Simulation summary

r²SCAN shifted to the HSE06 gap gives RbK₂AlF₆ (P2₁/c) an energy at which direct absorption first reaches 1 per micrometre of 9.17 eV, a theoretical optical absorption onset relative to Eg of 0.52 eV, an energy at which direct absorption first reaches 10 per micrometre of 9.71 eV, a linear absorption coefficient (direct transitions, 589 nm) of 0.00 per μm and a theoretical maximum power conversion efficiency of a 0.5 μm thick solar cell from direct absorption of 0.0 %.
r²SCAN+U shifted to the HSE06 gap gives RbMn₃AlO₈ (Cm) an energy at which direct absorption first reaches 1 per micrometre of 3.28 eV, a theoretical optical absorption onset relative to Eg of 0.02 eV, an energy at which direct absorption first reaches 10 per micrometre of 3.69 eV, a linear absorption coefficient (direct transitions, 589 nm) of 0.00 per μm and a theoretical maximum power conversion efficiency of a 0.5 μm thick solar cell from direct absorption of 2.2 %.
r²SCAN shifted to the HSE06 gap gives Na2EuSiO4 (I-42m) an energy at which direct absorption first reaches 1 per micrometre of 3.89 eV, a theoretical optical absorption onset relative to Eg of 1.05 eV, an energy at which direct absorption first reaches 10 per micrometre of 4.18 eV, a linear absorption coefficient (direct transitions, 589 nm) of 0.00 per μm and a theoretical maximum power conversion efficiency of a 0.5 μm thick solar cell from direct absorption of 0.9 %.
r²SCAN+rVV10 shifted to the HSE06 gap gives InCSO3F3 (P-1) an energy at which direct absorption first reaches 1 per micrometre of 5.15 eV, a theoretical optical absorption onset relative to Eg of 0.28 eV, an energy at which direct absorption first reaches 10 per micrometre of 5.27 eV, a linear absorption coefficient (direct transitions, 589 nm) of 0.00 per μm and a theoretical maximum power conversion efficiency of a 0.5 μm thick solar cell from direct absorption of 0.0 %.
r²SCAN shifted to the HSE06 gap predicts that YTa(PO₄)₂(SO₄) (Cc) has an energy at which direct absorption first reaches 1 per micrometre of 5.12 eV, a theoretical optical absorption onset relative to Eg of 0.32 eV, an energy at which direct absorption first reaches 10 per micrometre of 5.35 eV, a linear absorption coefficient (direct transitions, 589 nm) of 0.00 per μm and a theoretical maximum power conversion efficiency of a 0.5 μm thick solar cell from direct absorption of 0.0 %.
r²SCAN+rVV10 shifted to the HSE06 gap predicts that C₅H₆N₂O₂S (P1̄) has an energy at which direct absorption first reaches 1 per micrometre of 4.91 eV, a theoretical optical absorption onset relative to Eg of 0.02 eV, an energy at which direct absorption first reaches 10 per micrometre of 5.06 eV, a linear absorption coefficient (direct transitions, 589 nm) of 0.00 per μm and a theoretical maximum power conversion efficiency of a 0.5 μm thick solar cell from direct absorption of 0.0 %.
r²SCAN shifted to the HSE06 gap gives La3Ge6N11 (P4bm) an energy at which direct absorption first reaches 1 per micrometre of 4.52 eV, a theoretical optical absorption onset relative to Eg of 0.26 eV, an energy at which direct absorption first reaches 10 per micrometre of 4.80 eV, a linear absorption coefficient (direct transitions, 589 nm) of 0.00 per μm and a theoretical maximum power conversion efficiency of a 0.5 μm thick solar cell from direct absorption of 0.0 %.
r²SCAN+rVV10 shifted to the HSE06 gap predicts that C₁₆H₁₉BrO₃S (P1̄) has an energy at which direct absorption first reaches 1 per micrometre of 4.43 eV, a theoretical optical absorption onset relative to Eg of 0.23 eV, an energy at which direct absorption first reaches 10 per micrometre of 4.54 eV, a linear absorption coefficient (direct transitions, 589 nm) of 0.00 per μm and a theoretical maximum power conversion efficiency of a 0.5 μm thick solar cell from direct absorption of 0.0 %.